Within B3LYP-D4/C-PCM, the first intermediate in the aqueous cleavage of the Sn-O bond of Sn(OH)3-OSn(OH)3 (a cluster model of SnO2) by NH2OH (by its O) (3 further explicit waters, etchant at 1 mol/L, a path on which the metal first binds the new group; at this point: with the bond whole and a new group other than water on the metal) is found to have a length of the Sn–O bond to the leaving group of 2.136 Å. gaseous Sn(OMe)3⁻ (singlet, anion of: trimethoxotin) was studied in ωB97X-D3(BJ), where its r(Sn-O) (center to ligand) equals 2.063 Å and its O-Sn-O bond angle equals 96 deg. the first intermediate in the aqueous cleavage of the Sn-O bond of Sn(OH)3-OSn(OH)3 (a cluster model of SnO2) by F⁻ (1 further explicit water, etchant at 1 mol/L, a path on which the metal first binds the new group; at this point: with the bond whole and a new group other than water on the metal) was studied in B3LYP-D4/C-PCM, where its length of the Sn–O bond to the leaving group equals 1.987 Å, its Sn–F distance to the incoming group equals 2.038 Å and its angle between the newly formed bond and the leaving-group bond equals 89 deg. the third TS in the Sn-O bond-breaking reaction between HF₂⁻(aq) and the SnO₂ model cluster Sn(OH)₃-OSn(OH)₃ (1 further explicit water, etchant at 1 mol/L, a path on which the metal first binds the new group; at this point: Sn-F forms and H transfer) was studied in B3LYP-D4/C-PCM, where its length of the Sn–O bond to the leaving group equals 2.159 Å, its magnitude of the imaginary vibrational frequency equals 53 cm-1, its d(Sn–F) of the forming bond equals 2.931 Å and its angle between the incoming and leaving groups at the reaction center equals 80 deg.